DFT results

We ran PBEsol on SrPdP (P6$_{3}$/mmc, #194) (remark: doubtful) and found that its intraband plasma energy for polarisation parallel to the c axis is 1.137 eV and its ρλ along the c-axis is 90.41 10⁻¹⁶ Ω m². When CaPd$_{2}$Sb (R-3m, #166) is calculated with PBEsol (remark: doubtful: two programs disagree under PBEsol), the intraband plasma energy for polarisation parallel to the c axis is 3.301 eV and the ρλ along the c-axis is 24.72 10⁻¹⁶ Ω m². When Y$_{5}$Ag (P4/mmm, #123) is calculated with r²SCAN (remark: doubtful), the intraband plasma energy for polarisation parallel to the c axis is 2.226 eV. When HfZr$_{2}$Cu (P4/mmm, #123) is calculated with PBEsol (remark: doubtful), the intraband plasma energy for polarisation parallel to the c axis is 3.180 eV, the ρ × λ (directional average) is 15.44 10⁻¹⁶ Ω m² and the ρλ along the c-axis is 20.52 10⁻¹⁶ Ω m². When MgYPt$_{2}$ (P4/mmm, #123) is calculated with r²SCAN (remark: doubtful), the intraband plasma energy for polarisation parallel to the c axis is 3.949 eV. We ran r²SCAN on BaZrIr (P4/nmm, #129) (remark: doubtful) and found that its intraband plasma energy for polarisation parallel to the c axis is 2.441 eV. We ran r²SCAN on TaIrNiZn (I-4m2) (remark: doubtful) and found that its intraband plasma energy for polarisation parallel to the c axis is 1.256 eV. We ran PBEsol on MgYNi$_{2}$P$_{2}$ (P-3m1, #164) (remark: doubtful: two programs disagree under PBEsol) and found that its intraband plasma energy for polarisation parallel to the c axis is 2.105 eV and its ρλ along the c-axis is 43.22 10⁻¹⁶ Ω m².